First-principles data

According to DFT-r2SCAN, TiAgSi2 [P4/nmm] has a density of 5.769 g/cm^3, a ⟨d_NN⟩ of 2.637 angstrom, a cell parameter a of 3.684 angstrom, a lattice parameter c of 8.988 angstrom and an average distance from the Ti site to its 8 nearest neighbors of 2.676 angstrom.
At the DFT-r2SCAN level, Al1 C1 N1 Nb1 [C2/m, no. 12] (on the lattice of VNbCN) shows a ⟨d_NN⟩ of 2.099 angstrom and an average distance from the Al site to its 6 nearest neighbors of 2.139 angstrom.